DFT results

Compound, Space group, Case, Method, Remark, Result
ZnCu₂ intermetallic, I4/mmm, +2% biaxial strain parallel to (001), PET-MAD-S 1.6 (machine-learned potential), -, strain-induced change in total energy 2.001 meV per atom; average of the two in-plane principal stresses (tension taken as positive) 1.497 GPa
Ti₂W₂AlC₃ (titanium tungsten aluminum carbide), P3m1, "under uniaxial strain of +2% in the [0001] direction, other dimensions fixed", PET-OMAD-S (machine-learned potential), -, "strain-induced change in total energy 4.794 meV per atom; σ (uniaxial, tension positive) 6.451 GPa"
W₆Mo intermetallic, R3̄, "under biaxial strain of +4.5% in the (0001) plane, other dimensions fixed", r²SCAN, -, strain-induced change in total energy 129.7 meV per atom; average of the two in-plane principal stresses (tension taken as positive) 26.26 GPa
WMoS₂Se₂, P6̄m2, +3% biaxial strain parallel to (0001), PBE+D3(BJ), -, strain-induced change in total energy 24.83 meV per atom; average of the two in-plane principal stresses (tension taken as positive) 6.948 GPa
RbBr (rubidium bromide), Pm3̄m, +2% biaxial strain parallel to (001), optB88-vdW, -, strain-induced change in total energy 3.878 meV per atom; average of the two in-plane principal stresses (tension taken as positive) 0.850 GPa
KMgP (potassium magnesium phosphide), P4/nmm, -4.5% biaxial strain parallel to (110), PET-OMat-S+D3(BJ) (machine-learned potential), -, strain-induced change in total energy 28.57 meV per atom; average of the two in-plane principal stresses (tension taken as positive) -4.704 GPa
YInGa₂Al₂P₆, Cm, -1.6% biaxial strain parallel to (010), PBEsol, -, strain-induced change in total energy 5.060 meV per atom; average of the two in-plane principal stresses (tension taken as positive) -2.174 GPa
ordered Ge₁.₅Si₁.₅N₄, R3, -2.4% biaxial strain parallel to (0001), PBEsol, doubtful, strain-induced change in total energy 20.67 meV per atom
ferberite (FeWO₄), -, shear strain of +0.75% between the [100] and [010] directions, MACE-MPA-0 (machine-learned potential), -, strain-induced change in total energy 0.058 meV per atom; shear stress 0.199 GPa
ordered Mg₀.₅Zn₀.₅O, P4/mmm, -3% biaxial strain parallel to (001), PET-OMat-S+D3(BJ) (machine-learned potential), -, strain-induced change in total energy 18.27 meV per atom; average of the two in-plane principal stresses (tension taken as positive) -10.89 GPa
Si₂GeN₄, P2₁/m, +1% [010] uniaxial strain, PET-OMAD-S+D3(BJ) (machine-learned potential), -, "strain-induced change in total energy 1.457 meV per atom; σ (uniaxial, tension positive) 4.230 GPa"
BaSrTi₂O₆ (barium strontium titanium oxide), Fm3̄m, -0.75% [111] uniaxial strain, rigid-ion Morse (force field), -, "strain-induced change in total energy 0.676 meV per atom; σ (uniaxial, tension positive) -2.319 GPa"
wurtzite ZnO, P63mc, -2% uniaxial strain along [1-100], Tersoff (force field), -, "strain-induced change in total energy 1.274 meV per atom; σ (uniaxial, tension positive) -0.645 GPa"
Hf2TiNiSi8, Pm, +4.5% biaxial strain in the (001) plane, PET-OMat-S (machine-learned potential), -, strain-induced change in total energy 26.84 meV per atom; average of the two in-plane principal stresses (tension taken as positive) 5.827 GPa
ordered Cd₀.₂Zn₀.₈S, R3m, +2.4% biaxial strain parallel to (0001), PET-OMAD-S (machine-learned potential), -, strain-induced change in total energy 9.567 meV per atom; average of the two in-plane principal stresses (tension taken as positive) 3.058 GPa
Sc₂GeSiO₇, Cm, -1.6% biaxial strain parallel to (001), LDA, doubtful: it includes the strain energy of another functional's geometry, strain-induced change in total energy 0.154 meV per atom
K₂PtH₆ (potassium platinum hydride), Fm3̄m, +2.4% biaxial strain parallel to (110), PBE, -, strain-induced change in total energy 0.714 meV per atom; average of the two in-plane principal stresses (tension taken as positive) 0.720 GPa
Ga₆SbAs₅, P3m1, +1.5% biaxial strain parallel to (112̄0), GFN1-xTB (tight binding), -, strain-induced change in total energy 3.582 meV per atom; average of the two in-plane principal stresses (tension taken as positive) 1.582 GPa
GaAlNP, P3m1, -2.4% [112̄0] uniaxial strain, PBE, -, "strain-induced change in total energy 3.613 meV per atom; σ (uniaxial, tension positive) -3.181 GPa"
BeGeS₃, R3m, -0.8% biaxial strain parallel to (0001), PET-MAD-S 1.6+D3(BJ) (machine-learned potential), -, strain-induced change in total energy 1.922 meV per atom; average of the two in-plane principal stresses (tension taken as positive) -2.050 GPa
Li₂TaNbO₆ (lithium tantalum niobium oxide), R3, "under biaxial strain of +3.6% in the (0001) plane, other dimensions fixed", PBE, -, strain-induced change in total energy 18.09 meV per atom; average of the two in-plane principal stresses (tension taken as positive) 6.915 GPa
In₂AlP₂Sb, Imm2, -1% [001] uniaxial strain, PET-MAD-S 1.6+D3(BJ) (machine-learned potential), -, "strain-induced change in total energy 0.452 meV per atom; σ (uniaxial, tension positive) -0.522 GPa"
SnBiSbTe4, -, "sheet, +3% uniaxial strain in its plane, at right angles to a shortest lattice vector", PBE, -, "strain-induced change in total energy 4.577 meV per atom; σ2D (uniaxial, tensile positive) 2.041 N/m"
BaSrZr2O6, P4/mmm, "+1.6% uniaxial strain along [100], other dimensions held", rigid-ion Morse (force field), -, "strain-induced change in total energy 4.207 meV per atom; σ (uniaxial, tension positive) 5.577 GPa"